Calculated properties

Boltzmann equation in PET-MAD, on a structure that the potential relaxed and DFT didn't gives the cesium potassium vanadium selenide CsK2VSe4 (Pnma) (temperature: 300) a mean lattice thermal conductivity at 300 K by the Boltzmann equation in a learned potential of 0.32 W/(m K), a lattice thermal conductivity in its best direction at 300 K by the Boltzmann equation in a learned potential of 0.36 W/(m K), a lattice thermal conductivity in its worst direction at 300 K by the Boltzmann equation in a learned potential of 0.29 W/(m K), a ratio of the best direction's lattice thermal conductivity to the worst's at 300 K by the Boltzmann equation in a learned potential of 1.27, a mean lattice thermal conductivity with one isotope of each element at 300 K by the Boltzmann equation in a learned potential of 0.32 W/(m K) and a mean width of the phonons, as a share of their frequency, at 300 K by the Boltzmann equation in a learned potential of 7.07 %.
r2SCAN meta-GGA predicts that intermetallic Ca3Mg2Hg3 (P6_3/mcm) has a density of 6.06 g/cm³, an energy above competing phases of 24 meV/atom, a cohesive energy of 1.84 eV/atom and a states at Fermi level of 0.52 per eV per atom.
r2SCAN+rVV10 gives AgCuMgGeTe4 (I-4) a density of 5.46 g/cm³, an energy above competing phases of 25 meV/atom and a cohesive energy of 3.20 eV/atom.
Ziman's formula (on r2SCAN's electron-phonon coupling, with PBEsol's spin-orbit correction) predicts that Lu3NiC4 (Immm) (spin-orbit: if heavy) has a rise of the phonon-limited resistivity with temperature at 300 K in r2SCAN, with any correction for spin-orbit coupling of 0.452 % per K.